First-principles data

Q: What does r2SCAN+rVV10 with HSE06 band edges give for cation-ordered rock-salt lithium orthoniobate (100)/cubic barium oxide (100)?
A: The VBO (Li₃NbO₄ − BaO) is -1.23 eV and the CBO (Li₃NbO₄ − BaO) is 1.03 eV.

Task: estimate the r2SCAN+rVV10 result for Fd-3m Co3O4(100) on Fd-3m Ge(100).
Answer: work of separation per unit area 2.28 J/m2, d_min (film–substrate) 1.85 Å and interface dipole 1.32 eV

Task: estimate the r2SCAN result for HfSi2 on GaP(110).
Answer: interfacial energy γ 0.735 J/m2

Q: What does r2SCAN+rVV10 give for cubic SrHg(100) on a tetragonal cadmium silicon arsenide (101) substrate?
A: The d_min (film–substrate) is 2.94 Å and the interface dipole is -1.10 eV.